Calculated properties

near-interface O interstitial in SiO$_2$/Si(110), 0.7 Å into the Si from interface 1, bonded to 2 Si at charge 0; TASK (remark: one site in one model; shallow levels aren't counted); equilibrium charge state for any Fermi level position in the Si gap: 0.00 e